Ir3 V1 (space group Pm-3m, #221) by HSE06 hybrid DFT -> density of states within about 0.4 eV of the Fermi level 0.359 states/eV per atom
Al1 Au1 Zn1 (space group P4/nmm, #129), (1,1) superlattice by rSCAN -> density of states within about 0.4 eV of the Fermi level 0.329 states/eV per atom
La2Ir3NiAs2P2 (space group P-4m2), 1 + 1 superlattice by DFT (PBEsol) -> density of states within about 0.4 eV of the Fermi level 0.598 states/eV per atom
YGaSi2 (space group P4/mmm) by DFT (PBEsol) -> density of states within about 0.4 eV of the Fermi level 0.386 states/eV per atom, shear modulus (Hill average) 43.26 GPa, Young's modulus (Hill average) 111.4 GPa, elastic constant C11 131.8 GPa, elastic constant C12 62.03 GPa, elastic constant C13 69.00 GPa
NbTe2 (niobium ditelluride) (space group P-6m2, #187) by rev-vdW-DF2 -> density of states within about 0.4 eV of the Fermi level 0.778 states/eV per atom
Ga4 Ge1 La2 Pd2 Si1 (space group Pmm2, #25), (1,1) superlattice by r2SCAN meta-GGA -> density of states within about 0.4 eV of the Fermi level 0.256 states/eV per atom
Ga1 Hf2 (space group I4/mcm, #140) by r2SCAN meta-GGA -> density of states within about 0.4 eV of the Fermi level 0.906 states/eV per atom
PdPt2NiSiGe (space group P3m1), 2 + 2 superlattice by DFT (PBEsol) -> density of states within about 0.4 eV of the Fermi level 0.339 states/eV per atom
ZrTl3Cd3 (space group R-3m), 1 + 1 superlattice by r2SCAN meta-GGA -> density of states within about 0.4 eV of the Fermi level 0.334 states/eV per atom
AlTe (space group P63/mmc) by WC -> density of states within about 0.4 eV of the Fermi level 0.337 states/eV per atom
Ca1 Si4 U1 (space group Pmma, #51), (2,2) superlattice by mTASK (remark: not the ground state) -> density of states within about 0.4 eV of the Fermi level 0.710 states/eV per atom, spin polarisation near the Fermi level 32.72 %, largest spin moment on one atom 2.310 μB
WV2Re2Al (space group Imm2), 1 + 1 superlattice by HSE06 hybrid DFT -> density of states within about 0.4 eV of the Fermi level 0.425 states/eV per atom
Co2 Ga4 Mn1 (space group P4/mmm, #123) by MVS -> density of states within about 0.4 eV of the Fermi level 0.531 states/eV per atom, spin polarisation near the Fermi level 1.60 %, largest spin moment on one atom 3.140 μB
CdTe (cadmium telluride) (space group P63/mmc, #194) by DFT (PBEsol) -> density of states within about 0.4 eV of the Fermi level 0.296 states/eV per atom
Au1 Pd1 Ti1 (space group Cmme, #67), (2,2) superlattice by DFT-LDA -> density of states within about 0.4 eV of the Fermi level 0.540 states/eV per atom
B19 WIr by r2SCAN meta-GGA -> density of states within about 0.4 eV of the Fermi level 0.608 states/eV per atom